## ordered SnSe0.5Te0.5 in No. 123, +2.25% (100) biaxial strain, out-of-plane dimension fixed
r2SCAN results
calculated electronic band gap: 0.00 eV

## WSSe in No. 160
rev-vdW-DF2 results
formation energy from the elements: -0.77 eV per atom

## Lu3NTe3 in No. 189
PBEsol results
calculated electronic band gap: 0.00 eV

## ScLiF4 in No. 65, under 1 GPa
PBEsol results
Voigt–Reuss–Hill shear modulus: 33.31 GPa
Hill Young's modulus E_H: 85.92 GPa

## Ga7AlP8 in P3m1, -3% biaxial strain in the (0001) plane
HSE06@PBE results
calculated electronic band gap: 1.87 eV

## KLiTa2O6 in R3, -0.75% biaxial strain in the (0001) plane
r2SCAN results
strain energy per atom: 0.868 meV/atom
average in-plane stress (tensile positive): -1.458 GPa

## ordered Cd0.2Zn0.8S in No. 156, biaxial ε_∥ = -2%, (0001) plane
r2SCAN results
ε_⊥ (normal to the (0001) plane): 1.257 %

## Ga2Th in No. 141, +1.6% (001) biaxial strain, out-of-plane dimension fixed
r2SCAN results
strain energy per atom: 8.072 meV/atom
average in-plane stress (tensile positive): 3.508 GPa

## CrPbO3 in No. 221
HSE06 results
remark: not the ground state
calculated electronic band gap: 0.00 eV

## Sb2Te3 in No. 166
optB88-vdW results
lowest q = 0 optical phonon frequency ν_opt (minus sign if imaginary): 44.06 1/cm

## SiGe5 in No. 4
GFN1-xTB (tight binding) results
θ_D from the mean sound velocity: 328.5 K

## orthorhombic SiS2 in No. 72, under 8 GPa
r2SCAN results
calculated electronic band gap: 2.42 eV